Relaxed structures from a DFT study of these cases, among others:
- the reaction GaI* + F* + HI(g) → GaI2* + HF(g) at the added Ga atom (originally bonded to 6 F) on GaF3(01-12) with one added GaF3 unit
- the reaction GaI2* + F* → GaFI2(g) at the added Ga atom (originally bonded to 6 F) on GaF3(01-12) with one added GaF3 unit
- the reaction Ga* + 3 F* → GaF3(g) at the added Ga atom (originally bonded to 6 F) on GaF3(01-12) with one added GaF3 unit
- the reaction Ga* + 3 F* + 2 HI(g) → GaFI2(g) + 2 HF(g) at the added Ga atom (originally bonded to 6 F) on GaF3(01-12) with one added GaF3 unit
- the etch reaction GaF3(s) + 2 HI(g) → GaFI2(g) + 2 HF(g) of bulk GaF3 (R-3c)
- gaseous GaFI2
- the reaction GaI* + F* + SiI4(g) → GaI2* + SiFI3(g) at the added Ga atom (originally bonded to 6 F) on GaF3(01-12) with one added GaF3 unit
- the reaction Ga* + 3 F* + 2 SiI4(g) → GaFI2(g) + 2 SiFI3(g) at the added Ga atom (originally bonded to 6 F) on GaF3(01-12) with one added GaF3 unit

They can include metastable forms and reference structures, such as a clean host or a free molecule. Learned potentials proposed many of the starting structures, and made any amorphous part.

A slab (F145Ga49I2), relaxed in r2SCAN+rVV10 with the first 56 atoms held:
196
Lattice="14.2072 0 0 0.9766 14.1736 0 0 0 32.5" pbc="T T F"
F 6.819 0.623 6
F 13.922 0.623 6
F 3.511 4.167 6.001
F 10.614 4.166 6
F 7.306 7.71 6
F 14.411 7.71 6.001
F 3.999 11.253 6.001
F 11.103 11.253 6
F 2.131 0.551 7.268
F 9.235 0.551 7.268
F 4.355 1.89 7.332
F 11.459 1.89 7.331
F 5.927 4.095 7.269
F 13.031 4.095 7.268
F 1.047 5.433 7.332
F 8.151 5.433 7.331
F 2.62 7.638 7.269
F 9.723 7.638 7.268
F 4.843 8.977 7.332
F 11.947 8.977 7.331
F 6.415 11.182 7.269
F 13.519 11.181 7.269
F 1.536 12.52 7.332
F 8.639 12.52 7.331
Ga 0.254 0.226 7.605
Ga 7.357 0.226 7.605
Ga 4.05 3.77 7.606
Ga 11.153 3.77 7.605
Ga 0.742 7.313 7.606
Ga 7.846 7.313 7.605
Ga 4.538 10.857 7.606
Ga 11.642 10.857 7.605
Ga 3.792 0.278 8.02
Ga 10.896 0.278 8.02
Ga 0.484 3.821 8.02
Ga 7.588 3.821 8.02
Ga 4.28 7.365 8.02
Ga 11.384 7.365 8.02
Ga 0.973 10.908 8.02
Ga 8.076 10.908 8.02
F 7.137 2.047 8.249
F 14.241 2.047 8.249
F 2.252 3.317 8.225
F 9.355 3.317 8.225
F 3.829 5.591 8.25
F 10.933 5.591 8.249
F 6.048 6.86 8.226
F 13.151 6.86 8.225
F 7.626 9.134 8.249
F 14.729 9.134 8.25
F 2.74 10.403 8.226
F 9.844 10.403 8.225
F 4.318 12.678 8.249
F 11.421 12.678 8.249
F 6.536 13.947 8.225
F 13.639 13.947 8.225
F 4.573 3.448 9.466
F 11.671 3.435 9.46
F 1.248 7.005 9.488
F 8.365 6.989 9.466
F 5.073 10.533 9.461
F 12.137 10.558 9.499
F 1.754 14.081 9.462
F 8.851 14.08 9.469
F 3.419 0.882 9.71
F 10.521 0.863 9.716
F 7.212 4.422 9.71
F 14.316 4.414 9.71
F 3.923 7.967 9.712
F 10.988 7.985 9.69
F 7.723 11.511 9.715
F 14.803 11.515 9.702
F 11.896 5.773 10.827
F 2.964 11.523 10.82
F 5.767 0.891 10.864
F 12.867 0.891 10.857
F 1.015 2.242 10.872
F 8.113 2.245 10.879
F 2.463 4.424 10.861
F 9.56 4.429 10.862
F 4.831 5.784 10.88
F 6.265 7.98 10.877
F 13.369 7.965 10.892
F 1.517 9.317 10.896
F 8.605 9.33 10.881
F 10.064 11.524 10.928
F 5.303 12.879 10.87
F 12.4 12.862 10.927
Ga 0.463 0.468 11.213
Ga 7.569 0.467 11.223
Ga 4.266 4.014 11.217
Ga 11.366 4.001 11.21
Ga 8.063 7.554 11.218
Ga 4.756 11.1 11.21
Ga 0.973 7.546 11.275
Ga 11.868 11.087 11.298
Ga 11.61 7.55 11.418
Ga 4.023 0.474 11.479
Ga 11.127 0.467 11.488
Ga 0.718 4.01 11.48
Ga 7.818 4.017 11.479
Ga 4.521 7.559 11.486
Ga 1.217 11.105 11.452
Ga 8.314 11.107 11.491
F 2.214 0.058 11.829
F 9.313 0.058 11.839
F 3.734 2.304 11.841
F 10.826 2.3 11.834
F 6.012 3.597 11.836
F 13.111 3.592 11.827
F 0.416 5.821 11.84
F 7.525 5.846 11.842
F 2.737 7.1 11.819
F 9.803 7.135 11.82
F 4.229 9.39 11.843
F 11.309 9.356 11.834
F 13.634 10.645 11.816
F 6.504 10.683 11.824
F 0.911 12.939 11.818
F 8.006 12.936 11.847
F 0.095 1.117 12.983
F 7.196 1.11 12.993
F 3.896 4.648 12.991
F 10.995 4.636 12.985
F 7.728 8.192 13.006
F 4.412 11.743 12.98
F 0.683 8.079 13.061
F 11.56 11.64 13.095
F 4.556 0.138 13.239
F 11.669 0.15 13.24
F 1.251 3.672 13.243
F 8.352 3.678 13.24
F 12.065 7.106 13.162
F 5.067 7.231 13.248
F 1.838 10.849 13.17
F 8.829 10.754 13.25
F 13.891 11.771 14.333
F 12.361 9.42 14.366
F 9.568 1.042 14.46
F 2.474 1.068 14.452
F 4.858 2.444 14.481
F 11.96 2.431 14.462
F 6.265 4.574 14.476
F 13.366 4.567 14.465
F 1.603 5.966 14.513
F 8.636 5.99 14.455
F 2.988 8.165 14.466
F 5.358 9.526 14.53
F 6.759 11.659 14.483
F 2.067 13.122 14.49
F 9.127 13.076 14.491
Ga 0.669 0.738 14.674
Ga 7.772 0.7 14.68
Ga 4.459 4.238 14.68
Ga 11.572 4.218 14.669
Ga 8.22 7.77 14.708
F 10.064 8.083 14.723
Ga 4.954 11.33 14.677
Ga 1.213 7.772 14.865
Ga 12.16 11.265 14.854
Ga 11.886 7.694 14.954
Ga 1.44 11.37 15.004
Ga 4.269 0.682 15.094
Ga 11.373 0.661 15.098
Ga 0.978 4.24 15.096
Ga 8.069 4.217 15.091
Ga 4.749 7.768 15.105
F 0.794 9.585 15.1
Ga 8.579 11.307 15.102
F 13.657 7.197 15.186
F 3.298 10.873 15.334
F 6.126 0.254 15.379
F 13.246 0.258 15.384
F 7.61 2.378 15.445
F 2.827 3.775 15.395
F 9.928 3.793 15.372
F 4.295 5.912 15.439
F 6.594 7.307 15.413
F 8.073 9.447 15.443
F 10.403 10.84 15.37
F 4.787 13.008 15.434
F 11.876 13.027 15.426
F 0.507 2.397 15.451
F 11.393 5.911 15.451
F 12.842 10.715 16.561
F 3.917 1.24 16.705
F 11.035 1.292 16.688
F 0.597 4.78 16.713
F 7.757 4.815 16.698
F 4.393 8.271 16.742
F 1.168 11.768 16.686
F 8.226 11.834 16.726
F 11.901 8.245 16.757
I 1.209 8.038 17.668
Ga 13.174 9.294 17.729
I 12.257 9.881 19.909

A slab (F145Ga49I2), relaxed in r2SCAN+rVV10 with the first 56 atoms held:
196
Lattice="14.2072 0 0 0.9766 14.1736 0 0 0 32.5" pbc="T T F"
F 6.819 0.623 6
F 13.922 0.623 6
F 3.511 4.167 6.001
F 10.614 4.166 6
F 7.306 7.71 6
F 14.411 7.71 6.001
F 3.999 11.253 6.001
F 11.103 11.253 6
F 2.131 0.551 7.268
F 9.235 0.551 7.268
F 4.355 1.89 7.332
F 11.459 1.89 7.331
F 5.927 4.095 7.269
F 13.031 4.095 7.268
F 1.047 5.433 7.332
F 8.151 5.433 7.331
F 2.62 7.638 7.269
F 9.723 7.638 7.268
F 4.843 8.977 7.332
F 11.947 8.977 7.331
F 6.415 11.182 7.269
F 13.519 11.181 7.269
F 1.536 12.52 7.332
F 8.639 12.52 7.331
Ga 0.254 0.226 7.605
Ga 7.357 0.226 7.605
Ga 4.05 3.77 7.606
Ga 11.153 3.77 7.605
Ga 0.742 7.313 7.606
Ga 7.846 7.313 7.605
Ga 4.538 10.857 7.606
Ga 11.642 10.857 7.605
Ga 3.792 0.278 8.02
Ga 10.896 0.278 8.02
Ga 0.484 3.821 8.02
Ga 7.588 3.821 8.02
Ga 4.28 7.365 8.02
Ga 11.384 7.365 8.02
Ga 0.973 10.908 8.02
Ga 8.076 10.908 8.02
F 7.137 2.047 8.249
F 14.241 2.047 8.249
F 2.252 3.317 8.225
F 9.355 3.317 8.225
F 3.829 5.591 8.25
F 10.933 5.591 8.249
F 6.048 6.86 8.226
F 13.151 6.86 8.225
F 7.626 9.134 8.249
F 14.729 9.134 8.25
F 2.74 10.403 8.226
F 9.844 10.403 8.225
F 4.318 12.678 8.249
F 11.421 12.678 8.249
F 6.536 13.947 8.225
F 13.639 13.947 8.225
F 4.571 3.45 9.468
F 11.673 3.439 9.462
F 1.269 6.985 9.463
F 8.366 6.988 9.466
F 5.066 10.534 9.463
F 12.136 10.558 9.5
F 1.754 14.082 9.465
F 8.853 14.081 9.468
F 3.421 0.881 9.71
F 10.523 0.866 9.715
F 7.213 4.421 9.711
F 14.317 4.421 9.71
F 3.912 7.964 9.713
F 10.988 7.974 9.696
F 7.723 11.511 9.714
F 14.816 11.512 9.708
F 11.904 5.774 10.836
F 13.364 7.961 10.839
F 2.96 11.52 10.846
F 5.768 0.892 10.863
F 12.872 0.887 10.856
F 1.013 2.246 10.875
F 8.115 2.245 10.878
F 2.461 4.432 10.862
F 9.562 4.431 10.86
F 4.812 5.788 10.88
F 6.26 7.974 10.869
F 1.521 9.32 10.866
F 8.608 9.328 10.875
F 10.067 11.522 10.929
F 5.304 12.878 10.872
F 12.403 12.863 10.925
Ga 0.466 0.466 11.218
Ga 7.572 0.467 11.222
Ga 4.264 4.013 11.219
Ga 11.365 4.003 11.212
Ga 0.963 7.554 11.213
Ga 8.064 7.554 11.217
Ga 4.758 11.1 11.215
Ga 11.87 11.087 11.3
Ga 11.616 7.548 11.433
Ga 4.027 0.475 11.481
Ga 11.13 0.468 11.486
Ga 0.717 4.016 11.479
Ga 7.82 4.017 11.48
Ga 4.515 7.562 11.484
Ga 1.219 11.1 11.473
Ga 8.315 11.105 11.488
F 2.218 0.057 11.827
F 9.317 0.058 11.836
F 3.732 2.305 11.841
F 10.83 2.303 11.833
F 6.012 3.6 11.834
F 13.113 3.602 11.83
F 0.425 5.845 11.835
F 7.528 5.846 11.84
F 2.709 7.135 11.831
F 9.81 7.132 11.827
F 4.226 9.39 11.841
F 11.32 9.351 11.841
F 13.635 10.636 11.809
F 6.504 10.679 11.82
F 0.918 12.929 11.833
F 8.008 12.935 11.843
F 0.107 1.115 12.984
F 7.199 1.111 12.99
F 3.895 4.65 12.991
F 10.998 4.649 12.985
F 0.585 8.174 12.986
F 7.71 8.19 12.994
F 4.402 11.738 12.984
F 11.578 11.639 13.097
F 4.56 0.14 13.24
F 11.682 0.162 13.233
F 1.252 3.69 13.241
F 8.358 3.681 13.24
F 12.154 7.124 13.172
F 5.055 7.224 13.242
F 8.827 10.749 13.242
F 1.794 10.758 13.209
F 9.574 1.054 14.447
F 2.969 8.123 14.445
F 12.412 9.429 14.374
F 13.914 11.669 14.369
F 2.059 13.087 14.437
F 2.477 1.043 14.468
F 4.853 2.446 14.482
F 11.968 2.448 14.465
F 6.269 4.573 14.466
F 13.372 4.59 14.456
F 1.55 5.994 14.495
F 8.643 5.987 14.468
F 5.353 9.522 14.496
F 6.762 11.652 14.458
F 9.133 13.077 14.482
F 10.078 8.08 14.551
Ga 0.675 0.7 14.675
Ga 7.782 0.7 14.676
Ga 4.465 4.24 14.68
Ga 11.577 4.234 14.669
Ga 1.173 7.793 14.681
Ga 8.243 7.775 14.688
Ga 4.962 11.327 14.677
Ga 12.151 11.269 14.872
Ga 11.899 7.725 14.969
Ga 4.278 0.679 15.101
Ga 11.379 0.674 15.092
Ga 0.968 4.224 15.101
Ga 8.071 4.219 15.096
Ga 4.757 7.768 15.103
Ga 1.457 11.335 15.06
Ga 8.573 11.308 15.095
F 13.713 7.318 15.348
F 10.385 10.83 15.346
F 3.316 10.869 15.35
F 13.245 0.244 15.374
F 6.136 0.255 15.374
F 0.508 2.379 15.432
F 7.617 2.378 15.441
F 2.821 3.792 15.381
F 9.937 3.813 15.377
F 4.303 5.915 15.436
F 11.426 5.934 15.437
F 6.606 7.316 15.389
F 8.101 9.439 15.447
F 0.977 9.481 15.378
F 4.802 13.003 15.436
F 11.87 13.044 15.39
F 12.735 10.777 16.593
F 3.933 1.245 16.71
F 11.042 1.288 16.687
F 0.599 4.794 16.705
F 7.744 4.805 16.702
F 4.379 8.313 16.713
F 11.613 8.29 16.706
F 1.183 11.908 16.681
F 8.187 11.853 16.705
Ga 12.423 9.523 17.984
I 14.554 8.488 18.628
I 10.542 10.362 19.29

A slab (F145Ga49I2), relaxed in r2SCAN+rVV10 with the first 56 atoms held:
196
Lattice="14.2072 0 0 0.9766 14.1736 0 0 0 32.5" pbc="T T F"
F 6.819 0.623 6
F 13.922 0.623 6
F 3.511 4.167 6.001
F 10.614 4.166 6
F 7.306 7.71 6
F 14.411 7.71 6.001
F 3.999 11.253 6.001
F 11.103 11.253 6
F 2.131 0.551 7.268
F 9.235 0.551 7.268
F 4.355 1.89 7.332
F 11.459 1.89 7.331
F 5.927 4.095 7.269
F 13.031 4.095 7.268
F 1.047 5.433 7.332
F 8.151 5.433 7.331
F 2.62 7.638 7.269
F 9.723 7.638 7.268
F 4.843 8.977 7.332
F 11.947 8.977 7.331
F 6.415 11.182 7.269
F 13.519 11.181 7.269
F 1.536 12.52 7.332
F 8.639 12.52 7.331
Ga 0.254 0.226 7.605
Ga 7.357 0.226 7.605
Ga 4.05 3.77 7.606
Ga 11.153 3.77 7.605
Ga 0.742 7.313 7.606
Ga 7.846 7.313 7.605
Ga 4.538 10.857 7.606
Ga 11.642 10.857 7.605
Ga 3.792 0.278 8.02
Ga 10.896 0.278 8.02
Ga 0.484 3.821 8.02
Ga 7.588 3.821 8.02
Ga 4.28 7.365 8.02
Ga 11.384 7.365 8.02
Ga 0.973 10.908 8.02
Ga 8.076 10.908 8.02
F 7.137 2.047 8.249
F 14.241 2.047 8.249
F 2.252 3.317 8.225
F 9.355 3.317 8.225
F 3.829 5.591 8.25
F 10.933 5.591 8.249
F 6.048 6.86 8.226
F 13.151 6.86 8.225
F 7.626 9.134 8.249
F 14.729 9.134 8.25
F 2.74 10.403 8.226
F 9.844 10.403 8.225
F 4.318 12.678 8.249
F 11.421 12.678 8.249
F 6.536 13.947 8.225
F 13.639 13.947 8.225
F 4.576 3.441 9.463
F 11.669 3.449 9.466
F 1.246 7 9.489
F 8.363 6.995 9.466
F 5.065 10.532 9.463
F 12.144 10.56 9.493
F 1.747 14.07 9.464
F 8.851 14.085 9.467
F 3.409 0.877 9.709
F 10.521 0.873 9.712
F 7.216 4.427 9.709
F 14.32 4.401 9.714
F 3.935 7.97 9.712
F 11.02 7.974 9.703
F 7.707 11.52 9.707
F 14.795 11.508 9.704
F 2.951 11.508 10.826
F 5.755 0.89 10.851
F 12.868 0.887 10.868
F 1.011 2.215 10.888
F 8.113 2.253 10.875
F 2.466 4.402 10.859
F 9.566 4.443 10.869
F 4.847 5.774 10.868
F 11.919 5.782 10.865
F 6.277 7.994 10.89
F 13.38 7.961 10.947
F 1.517 9.308 10.901
F 8.601 9.342 10.872
F 10.055 11.539 10.906
F 5.291 12.869 10.879
F 12.398 12.875 10.915
Ga 0.458 0.446 11.219
Ga 7.561 0.479 11.218
Ga 4.272 4.007 11.214
Ga 11.371 4.013 11.222
Ga 8.073 7.562 11.223
Ga 4.745 11.09 11.214
Ga 0.99 7.521 11.278
Ga 11.858 11.1 11.28
Ga 4.017 0.468 11.476
Ga 11.116 0.48 11.484
Ga 0.721 3.987 11.482
Ga 7.822 4.028 11.477
Ga 4.537 7.549 11.48
Ga 11.616 7.561 11.458
Ga 1.206 11.087 11.45
Ga 8.303 11.119 11.476
F 2.21 0.035 11.824
F 9.303 0.066 11.833
F 3.736 2.295 11.843
F 10.818 2.313 11.83
F 6.017 3.593 11.832
F 13.113 3.574 11.826
F 0.428 5.795 11.846
F 7.52 5.854 11.841
F 2.761 7.064 11.794
F 9.806 7.128 11.803
F 4.222 9.378 11.845
F 11.296 9.379 11.822
F 6.491 10.687 11.821
F 13.623 10.654 11.83
F 0.91 12.918 11.832
F 7.993 12.949 11.834
F 0.09 1.028 13.021
F 7.161 1.132 12.981
F 3.902 4.642 12.985
F 11.01 4.653 13.002
F 7.809 8.202 13.025
F 4.358 11.732 12.988
F 0.768 8.044 13.054
F 11.552 11.686 13.067
F 4.542 0.119 13.241
F 11.656 0.191 13.236
F 1.261 3.595 13.232
F 8.36 3.687 13.237
F 5.106 7.216 13.234
F 11.953 7.177 13.241
F 8.811 10.791 13.23
F 1.818 10.873 13.194
F 2.424 0.953 14.425
F 9.525 1.106 14.407
F 13.394 4.532 14.433
F 1.678 5.878 14.428
F 8.689 6.01 14.421
F 3.036 8.152 14.44
F 12.313 9.478 14.362
F 6.709 11.685 14.428
F 13.885 11.787 14.412
F 4.838 2.427 14.472
F 11.938 2.471 14.492
F 6.268 4.567 14.456
F 5.333 9.54 14.497
F 9.081 13.123 14.479
Ga 0.62 0.7 14.733
Ga 7.735 0.744 14.674
Ga 4.466 4.23 14.673
Ga 11.59 4.276 14.695
Ga 8.289 7.787 14.74
Ga 4.912 11.32 14.68
Ga 12.076 11.319 14.834
Ga 1.281 7.662 14.869
F 1.972 13.052 14.9
F 13.71 7.093 15.043
F 0.699 9.486 15.03
Ga 1.382 11.243 15.032
Ga 4.237 0.667 15.084
Ga 11.305 0.724 15.085
Ga 0.997 4.201 15.067
Ga 8.083 4.253 15.077
Ga 4.797 7.754 15.085
Ga 11.981 7.758 15.084
F 10.107 8.076 15.054
Ga 8.51 11.351 15.079
F 10.321 10.89 15.334
F 6.095 0.285 15.391
F 13.168 0.295 15.42
F 2.846 3.742 15.396
F 9.937 3.844 15.383
F 4.311 5.906 15.438
F 6.643 7.295 15.378
F 8.032 9.486 15.4
F 3.235 10.852 15.38
F 11.788 13.094 15.354
F 0.527 2.367 15.482
F 7.598 2.415 15.454
F 11.48 5.932 15.541
F 4.759 12.979 15.455
F 12.665 10.908 16.559
F 3.83 1.218 16.685
F 10.94 1.302 16.69
F 0.618 4.763 16.677
F 7.752 4.878 16.67
F 4.525 8.298 16.722
F 8.115 11.888 16.69
F 12.374 8.415 16.777
F 0.943 11.151 16.83
I 1.422 7.834 17.531
Ga 13.797 9.734 17.519
I 13.238 10.269 19.851

A slab (F145Ga49I2), relaxed in r2SCAN+rVV10 with the first 56 atoms held:
196
Lattice="14.2072 0 0 0.9766 14.1736 0 0 0 32.5" pbc="T T F"
F 6.819 0.623 6
F 13.922 0.623 6
F 3.511 4.167 6.001
F 10.614 4.166 6
F 7.306 7.71 6
F 14.411 7.71 6.001
F 3.999 11.253 6.001
F 11.103 11.253 6
F 2.131 0.551 7.268
F 9.235 0.551 7.268
F 4.355 1.89 7.332
F 11.459 1.89 7.331
F 5.927 4.095 7.269
F 13.031 4.095 7.268
F 1.047 5.433 7.332
F 8.151 5.433 7.331
F 2.62 7.638 7.269
F 9.723 7.638 7.268
F 4.843 8.977 7.332
F 11.947 8.977 7.331
F 6.415 11.182 7.269
F 13.519 11.181 7.269
F 1.536 12.52 7.332
F 8.639 12.52 7.331
Ga 0.254 0.226 7.605
Ga 7.357 0.226 7.605
Ga 4.05 3.77 7.606
Ga 11.153 3.77 7.605
Ga 0.742 7.313 7.606
Ga 7.846 7.313 7.605
Ga 4.538 10.857 7.606
Ga 11.642 10.857 7.605
Ga 3.792 0.278 8.02
Ga 10.896 0.278 8.02
Ga 0.484 3.821 8.02
Ga 7.588 3.821 8.02
Ga 4.28 7.365 8.02
Ga 11.384 7.365 8.02
Ga 0.973 10.908 8.02
Ga 8.076 10.908 8.02
F 7.137 2.047 8.249
F 14.241 2.047 8.249
F 2.252 3.317 8.225
F 9.355 3.317 8.225
F 3.829 5.591 8.25
F 10.933 5.591 8.249
F 6.048 6.86 8.226
F 13.151 6.86 8.225
F 7.626 9.134 8.249
F 14.729 9.134 8.25
F 2.74 10.403 8.226
F 9.844 10.403 8.225
F 4.318 12.678 8.249
F 11.421 12.678 8.249
F 6.536 13.947 8.225
F 13.639 13.947 8.225
F 4.57 3.443 9.465
F 11.674 3.442 9.46
F 1.242 7.007 9.494
F 8.371 6.99 9.46
F 5.073 10.532 9.459
F 12.143 10.56 9.498
F 1.751 14.074 9.464
F 8.851 14.082 9.467
F 3.41 0.88 9.709
F 10.52 0.87 9.711
F 7.207 4.425 9.707
F 14.318 4.403 9.714
F 3.916 7.973 9.706
F 11.021 7.968 9.709
F 7.72 11.516 9.712
F 14.794 11.518 9.699
F 2.96 11.518 10.812
F 5.76 0.89 10.854
F 12.871 0.887 10.862
F 1.012 2.227 10.891
F 8.108 2.248 10.874
F 2.459 4.411 10.865
F 9.558 4.435 10.852
F 4.83 5.779 10.867
F 11.91 5.782 10.858
F 6.264 7.981 10.853
F 13.376 7.97 10.928
F 1.518 9.313 10.905
F 8.606 9.339 10.869
F 10.066 11.535 10.924
F 5.299 12.876 10.87
F 12.402 12.869 10.917
Ga 0.462 0.457 11.216
Ga 7.564 0.472 11.219
Ga 4.265 4.011 11.216
Ga 11.365 4.011 11.207
Ga 8.066 7.561 11.208
Ga 4.755 11.097 11.207
Ga 0.974 7.534 11.288
Ga 11.869 11.093 11.291
Ga 1.215 11.098 11.436
Ga 4.02 0.473 11.475
Ga 11.12 0.475 11.481
Ga 0.714 3.999 11.487
Ga 7.817 4.024 11.474
Ga 4.526 7.557 11.47
Ga 11.618 7.556 11.474
Ga 8.314 11.112 11.485
F 2.213 0.042 11.825
F 9.308 0.061 11.832
F 3.733 2.299 11.842
F 10.819 2.307 11.822
F 6.01 3.598 11.832
F 13.107 3.582 11.829
F 0.418 5.807 11.849
F 7.522 5.853 11.833
F 2.745 7.089 11.807
F 9.8 7.141 11.822
F 4.227 9.388 11.836
F 11.309 9.376 11.841
F 6.5 10.688 11.821
F 13.638 10.656 11.83
F 0.919 12.926 11.832
F 8.001 12.941 11.841
F 0.093 1.056 13.011
F 7.172 1.117 12.984
F 3.894 4.646 12.989
F 10.989 4.647 12.973
F 7.707 8.205 12.982
F 4.385 11.745 12.979
F 0.721 8.058 13.077
F 11.581 11.672 13.085
F 4.547 0.13 13.238
F 11.666 0.172 13.229
F 1.241 3.633 13.248
F 8.341 3.679 13.233
F 5.074 7.218 13.226
F 12.066 7.179 13.231
F 8.828 10.769 13.241
F 1.854 10.868 13.167
F 2.441 1.013 14.422
F 9.538 1.083 14.418
F 11.962 2.448 14.434
F 8.648 5.989 14.44
F 12.374 9.482 14.435
F 6.749 11.672 14.449
F 13.929 11.819 14.383
F 4.836 2.44 14.481
F 6.258 4.571 14.478
F 13.372 4.559 14.475
F 1.621 5.93 14.465
F 3.006 8.167 14.457
F 5.344 9.54 14.465
F 9.102 13.1 14.492
F 10.058 8.115 14.597
Ga 0.641 0.742 14.719
Ga 7.747 0.72 14.675
Ga 4.455 4.242 14.679
Ga 11.565 4.234 14.656
Ga 8.242 7.781 14.673
Ga 4.951 11.327 14.666
F 2.029 13.094 14.81
Ga 1.237 7.716 14.892
Ga 12.134 11.323 14.852
Ga 1.44 11.302 14.98
Ga 4.249 0.678 15.084
Ga 11.331 0.716 15.074
Ga 0.978 4.235 15.094
Ga 8.073 4.23 15.086
Ga 4.776 7.768 15.074
Ga 11.877 7.754 15.093
F 0.743 9.556 15.065
Ga 8.556 11.319 15.095
F 13.668 7.197 15.204
F 9.92 3.772 15.35
F 6.101 0.27 15.384
F 13.203 0.291 15.405
F 7.59 2.391 15.448
F 2.83 3.768 15.397
F 4.29 5.924 15.436
F 11.365 5.895 15.43
F 6.617 7.294 15.358
F 8.066 9.455 15.426
F 3.274 10.869 15.353
F 10.379 10.886 15.36
F 4.778 12.989 15.436
F 11.82 13.093 15.368
F 0.517 2.397 15.492
F 12.819 10.988 16.576
F 3.839 1.217 16.688
F 10.999 1.333 16.67
F 0.635 4.808 16.708
F 7.763 4.831 16.692
F 4.545 8.334 16.709
F 8.165 11.851 16.708
F 1.089 11.313 16.806
I 1.508 7.972 17.591
I 11.678 8.293 17.617
Ga 14.05 9.981 17.604
F 13.904 10.603 19.211
